Calculated properties

1. NiGaIO6 in P-31c: r2SCAN shifted to the HSE06 gap RI at 589 nm (polarization ⊥ c) 2.04, real part of the refractive index for E ∥ c at 589 nm 2.00
2. La2Hf2O5Te2 in I4/mmm: r2SCAN+rVV10 shifted to the HSE06 gap RI at 589 nm (polarization ⊥ c) 2.81, real part of the refractive index for E ∥ c at 589 nm 2.62